DFT results

formula	case	method	remark	initial-state contribution to the defect-induced Si 2p binding-energy shift of an atom 3.8 Å from the defect's center [eV]	initial-state contribution to the defect-induced O 1s binding-energy shift ΔEB, averaged over 2 atoms at a distance of 3.8 Å from the defect center [eV]
SiO2 on (110) silicon	Si dangling bond (backed by three Si, a centre of the Pb family) (charge 0; spin moment 1 μB; 0.9 Å into the Si from the interface; nearest its centre are Si at 0.0 Å, Si at 2.3 Å and Si at 2.3 Å) in a stack	PBEsol on HSE06 geometries	atoms' shifts narrowly missed their lab check; one small model of the interface	0.00	0.00